Simulation summary

Compound	Space group	System	Functional	Remark	Result
α-germanium	-	N substitutional adjacent to a Sn substitutional, ground-state structure at each charge state q	DD-r2SCAN	-	lowest principal elastic dipole moment at charge +1 and E_F = E_v (positive sign: defect expands the lattice) -6.5 eV; median eigenvalue of P_ij for q = +1 and E_F = E_v (positive = lattice expansion) -6.5 eV; most positive principal value of the elastic dipole tensor for charge state +1, Fermi level pinned at the VBM (positive for an expansive defect) -5.9 eV
4H-silicon carbide	-	substitutional Ge on the Si site adjacent to a C vacancy, ground-state structure at each charge state q	DD-r2SCAN	not checked against measurements	algebraically smallest eigenvalue of P_ij, the elastic dipole tensor, in the 0 charge state (positive if the crystal expands) -9.5 eV; median of the three elastic dipole tensor eigenvalues for the defect with charge 0 (positive when the crystal tends to expand) -5.6 eV; largest eigenvalue of the defect force-dipole tensor at charge 0 (positive when the defect expands the lattice) 17.5 eV
monoclinic hafnia	-	substitutional Mg on the Hf site adjacent to substitutional S on the O site, ground-state structure at each charge state q	DFT (r2SCAN)	not checked against measurements	lowest principal elastic dipole moment at charge -2 and E_F = E_v (positive sign: defect expands the lattice) 0.9 eV; median eigenvalue of P_ij for q = -2 and E_F = E_v (positive = lattice expansion) 14.7 eV; most positive principal value of the elastic dipole tensor for charge state -2, Fermi level pinned at the VBM (positive for an expansive defect) 19.9 eV
HfZrO4	Pc	La on Zr's site next to Y on Zr's site, an ordered alloy, in its lowest form at each charge	hybrid DFT (HSE06)	not checked against measurements	algebraically smallest eigenvalue of P_ij, the elastic dipole tensor, in the 0 charge state (positive if the crystal expands) 14.1 eV; median of the three elastic dipole tensor eigenvalues for the defect with charge 0 (positive when the crystal tends to expand) 30.8 eV; largest eigenvalue of the defect force-dipole tensor at charge 0 (positive when the defect expands the lattice) 36.8 eV
α-quartz SiO2	P3221	Zr on Si's site next to interstitial H, in its lowest form at each charge	hybrid DFT (HSE06)	not checked against measurements	lowest principal elastic dipole moment at charge -1 and E_F = E_v (positive sign: defect expands the lattice) 1.8 eV; median eigenvalue of P_ij for q = -1 and E_F = E_v (positive = lattice expansion) 6.0 eV; most positive principal value of the elastic dipole tensor for charge state -1, Fermi level pinned at the VBM (positive for an expansive defect) 10.1 eV
alpha-aluminum oxide	-	substitutional Ge on the Al site adjacent to substitutional N on the O site, ground-state structure at each charge state q	DD-r2SCAN	the pair may not be bound; not checked against measurements	lowest principal elastic dipole moment at charge -2 and E_F = E_v (positive sign: defect expands the lattice) 8.7 eV; median eigenvalue of P_ij for q = -2 and E_F = E_v (positive = lattice expansion) 36.4 eV; most positive principal value of the elastic dipole tensor for charge state -2, Fermi level pinned at the VBM (positive for an expansive defect) 40.3 eV
wurtzite gallium nitride	P6₃mc, #186	substitutional Ca on the Ga site adjacent to a N vacancy, ground-state structure at each charge state q	DD-r2SCAN	not checked against measurements	lowest principal elastic dipole moment at charge +1 and E_F = E_v (positive sign: defect expands the lattice) 10.3 eV; median eigenvalue of P_ij for q = +1 and E_F = E_v (positive = lattice expansion) 15.2 eV; most positive principal value of the elastic dipole tensor for charge state +1, Fermi level pinned at the VBM (positive for an expansive defect) 17.4 eV
zinc-blende ZnTe	-	substitutional Al on the Zn site adjacent to interstitial H, ground-state structure at each charge state q	DD-r2SCAN	the pair may not be bound; not checked against measurements	lowest principal elastic dipole moment at charge +2 and E_F = E_v (positive sign: defect expands the lattice) 8.0 eV; median eigenvalue of P_ij for q = +2 and E_F = E_v (positive = lattice expansion) 8.1 eV; most positive principal value of the elastic dipole tensor for charge state +2, Fermi level pinned at the VBM (positive for an expansive defect) 10.0 eV
rhombohedral LaAlO3	R-3c	Ca on La's site next to interstitial H, in its lowest form at each charge	HSEsol	rough, as the host's stress is far from linear; not checked against measurements	algebraically smallest eigenvalue of P_ij, the elastic dipole tensor, in the 0 charge state (positive if the crystal expands) -2.7 eV; median of the three elastic dipole tensor eigenvalues for the defect with charge 0 (positive when the crystal tends to expand) 3.0 eV; largest eigenvalue of the defect force-dipole tensor at charge 0 (positive when the defect expands the lattice) 3.7 eV
argutite (germania)	-	substitutional Rh on the Ge site, ground-state structure at each charge state q	DFT (r2SCAN)	the supercell may bias an open shell's anisotropy; not checked against measurements	algebraically smallest eigenvalue of P_ij, the elastic dipole tensor, in the 0 charge state (positive if the crystal expands) 4.0 eV; median of the three elastic dipole tensor eigenvalues for the defect with charge 0 (positive when the crystal tends to expand) 5.0 eV; largest eigenvalue of the defect force-dipole tensor at charge 0 (positive when the defect expands the lattice) 11.1 eV
cubic diamond (carbon)	-	N substitutional adjacent to a S substitutional, ground-state structure at each charge state q	hybrid DFT (HSE06)	-	lowest principal elastic dipole moment at charge +1 and E_F = E_v (positive sign: defect expands the lattice) 16.2 eV; median eigenvalue of P_ij for q = +1 and E_F = E_v (positive = lattice expansion) 16.2 eV; most positive principal value of the elastic dipole tensor for charge state +1, Fermi level pinned at the VBM (positive for an expansive defect) 48.3 eV
monoclinic ZrO2	P21/c	Ga on Zr's site next to Ge on Zr's site, in its lowest form at each charge	hybrid DFT (HSE06)	not checked against measurements	lowest principal elastic dipole moment at charge -1 and E_F = E_v (positive sign: defect expands the lattice) -16.9 eV; median eigenvalue of P_ij for q = -1 and E_F = E_v (positive = lattice expansion) -7.0 eV; most positive principal value of the elastic dipole tensor for charge state -1, Fermi level pinned at the VBM (positive for an expansive defect) -0.3 eV